A sheet of In2TeSe (Cm) (2 layers) was studied in HSE06@PBE, where its electron affinity equals 4.11 eV.

rhombohedral NaGdSSe (R3m, #160) was studied in DFT (PBEsol), where its lattice constant a equals 4.054 Å, its lattice constant c equals 20.19 Å, its density equals 5.049 g/cm³, its mean distance to the nearest neighbour equals 2.829 Å and its shortest distance between two atoms equals 2.756 Å.

Within DFT (PBEsol), Lu substituting for La in LaIr3Ge2 (P6/mmm) (1 in 6) is found to have a lattice constant a of 5.601 Å, a lattice constant c of 3.815 Å, a mean distance from the doped site to its 20 nearest neighbours of 3.358 Å and a change in volume per atom of -0.702 %.

The (001) surface of FeB-type TiSi (Pnma) (7.5 Å film) was studied in DFT (PBE), where its mean distance to the nearest neighbour equals 2.461 Å, its distance between the film's outermost nuclei equals 6.626 Å and its shortest distance between two atoms equals 2.370 Å.

A 2D form of monoclinic SnSSe (P2_1/m, #11) (2 layers) was studied in r2SCAN+D3(BJ), where its electron affinity equals 5.22 eV.

Within DFT (PBEsol), orthorhombic Hf2Ti2NbN5 (Imm2, #44) is found to have a density of states within about 0.4 eV of the Fermi level of 0.411 states/eV per atom.

Within DFT-LDA, orthorhombic Al5NP4 (Imm2, #44) is found to have a computed band gap of 0.52 eV.

The (11-20) surface plane of norsethite BaMgC2O6 (R-3m, #166) (7.5 Å film) was studied in r2SCAN meta-GGA, where its surface energy equals 0.93 J/m².

A neutral Mo interstitial in Mo3Fe3N (Fd-3m) (28-atom cell) was studied in r2SCAN+rVV10 (remark: not the ground state), where its density of states within about 0.4 eV of the Fermi level equals 0.726 states/eV per atom, its spin polarisation near the Fermi level equals -3.79 %, its net spin moment of the cell equals 24.51 μB and its largest spin moment on one atom equals 2.451 μB.

tetragonal LaGe2TaO8 (I-4m2, #119) was studied in DFT (PBE) (remark: doubtful: it includes the strain energy of another functional's geometry), where its formation energy equals -2.20 eV per atom.

A 2D form of rhombohedral PbSnSe2Te (R3m, #160) (1 layer) was studied in r2SCAN+rVV10 (remark: doubtful), where its work function equals 4.95 eV.

Within DFT-LDA, a nickel dopant on a cobalt site (NiCo) (site 6 of 7) in orthorhombic Co7Cu3 (Amm2, #38) (7.14% Ni) is found to have a density of states within about 0.4 eV of the Fermi level of 1.024 states/eV per atom, a spin polarisation near the Fermi level of -50.11 %, a net spin moment of the cell of 20.12 μB and a largest spin moment on one atom of 1.527 μB.

An iodine dopant on a sulfur site (IS) in a sheet of hafnium(IV) sulfide (1 in 24) was studied in DFT (PBE) (remark: doubtful), where its work function equals 4.98 eV.

Pb substituting for In in InGaPAs (P3m1) (1 in 9) was studied in PBEsol+D3(BJ), where its computed gap between filled and empty levels equals 0.000 eV.

The (11-20) surface of InGaS3 (R3c) (12.7 Å film) was studied in DFT (PBEsol), where its mean distance to the nearest neighbour equals 2.294 Å, its distance between the film's outermost nuclei equals 13.09 Å and its shortest distance between two atoms equals 2.210 Å.

Neutral nitrogen in an interstitial position (N_i) in monoclinic TiMoAl6 (C2/m, #12) (24-atom cell) was studied in r2SCAN meta-GGA, where its density of states within about 0.4 eV of the Fermi level equals 0.314 states/eV per atom.

Within HSE06@PBE, the (1 1 0) surface plane of antifluorite sodium monosulfide (9.3 Å film) is found to have a computed smallest direct gap of 3.263 eV.

Within DFT-LDA, the (0001) surface plane of hexagonal close-packed nickel (11.9 Å film) is found to have a magnetic moment of 0.60 μB per atom.

Within DFT (PBEsol), a neutral arsenic monovacancy (VAs) in monoclinic AlInGa2P3As (Pm, #6) (32-atom cell, from the pure elements) is found to have a formation energy of 2.57 eV.

The (11-20) surface of PbCdSnTe3 (P3m1) (4.4 Å film) was studied in AM05, where its electron affinity equals 3.88 eV.

A neutral nitrogen monovacancy (VN) (next to 4 Ta, 1 Ti and 1 W) in tetragonal Ti2TaWN2 (P4mm, #99) (24-atom cell) was studied in DFT (PBEsol), where its mean outward shift of the defect site's first shell of neighbours equals -0.089 Å and its largest shift of a host atom equals 0.412 Å.

orthorhombic HfTiSiGe (Pmmm, #47) was studied in DFT (PBEsol), where its lattice constant a equals 3.747 Å, its lattice constant b equals 3.810 Å, its lattice constant c equals 4.552 Å, its density equals 8.359 g/cm³, its mean distance to the nearest neighbour equals 2.672 Å and its mean distance from Ti to its 12 nearest neighbours equals 2.862 Å.

monoclinic InGaAlN3 (Cm, #8) was studied in DFT (PBE), where its lattice constant a equals 12.21 Å, its lattice constant b equals 3.290 Å and its lattice constant c equals 7.835 Å.

Within RPBE, the (100) surface of SnP (I4mm) (9.5 Å film) is found to have a surface energy of 0.46 J/m².